- Al₃AsSb₂ in P3m1, -3% axial strain in the [0001] direction: HSE06@PBE computed band gap 0.98 eV